Calculated properties

HSE06 ΔSCF on r²SCAN geometries run on amorphous In-Zn mixed oxide with a molar In-to-Zn ratio of 1:2, O atom (neighbours Zn at 1.92 Å (which has 4 O), Zn at 1.92 Å (4 O), Zn at 2.01 Å (4 O), Zn at 2.20 Å (4 O)), melt-quench model no. 3, without defects (remark: not checked against measurements; a learned potential made the glass) finished: ΔEB(O 1s) with respect to the pristine-film O average = 0.27 eV